Calculated properties

Calculations on Pb5Se4Te (C2/m) with HSE06 yield a shortest bond length from Te to its first coordination sphere of 3.198 angstrom and a longest Te–neighbour distance in the first coordination sphere of 3.218 angstrom.